| Formula | Case | Functional | Remark | Reaction energy of H2 gas with the vacancy to fill it, per H atom, charge 0 empty and +1 filled, Fermi level at the conduction band edge (CBM), negative if favorable [eV] | Reaction energy of H2 gas with the vacancy to fill it, per H atom, charge +2 empty and +1 filled, Fermi level at the conduction band edge (CBM), negative if favorable [eV] |
|---|---|---|---|---|---|
| an O vacancy holding one H in amorphous In-W-Zn oxide (In:W:Zn = 3:1:2) | mean over sites | HISS | a learned potential made the glass; not checked against measurements | 0.50 | -1.23 |